| Formula | Case | Functional | Remark | Result |
|---|---|---|---|---|
| hydrogen-terminated silicon (110) with one Si-H bond per top-layer atom | etch step (*Si)(*SiH)2SiF + H2O(g) → (*Si)(*SiH)SiF(OH) + *SiH2 (H2O breaking the Si-Si chain bond), 1.25 nm² cell | r2SCAN+rVV10 | - | newly formed Si–O bond distance in the product state 1.66 Å; newly formed Si–H bond distance in the product state 1.51 Å |
| alpha-cristobalite SiO₂ (101) surface, single silanol coverage 4.9 /nm² | reaction O-H* + SiMe3(NHSiMe3) → O-SiMe3* + SiMe3(NH2) (first ligand exchange), 1.63 nm² cell | r2SCAN+rVV10 | - | new Si-O bond length in the product 1.66 Å |
| amorphous Al₂O₃ surface with an OH density of 7.2 nm⁻² | reaction O-H* + SiMe3(NEt2) → O-SiMe3* + HNEt2 (SiMe3(NEt2) = (diethylamino)trimethylsilane), 1.11 nm² cell | r2SCAN+rVV10 | one patch of a glass that a learned potential made; the slab has a lower form | newly formed Si-O bond length in the product 1.68 Å |